Simulation summary

Calculations on AlH(CH3)2I on the Al/Sc-terminated (111) surface of Al3Sc with rev-vdW-DF2 (remark: some starts fell apart, so it may be short-lived) yield a d_min(Al–Sc), adsorbate Al to surface Sc of 3.44 Å, a d_min(H–Al), adsorbate H to surface Al of 1.89 Å, a d_min(H–Sc), adsorbate H to surface Sc of 2.10 Å, a d_min(I–Sc), adsorbate I to surface Sc of 3.02 Å, an intra-adsorbate Al–C bond length of 1.96 Å and an intra-adsorbate Al–H bond length of 1.81 Å.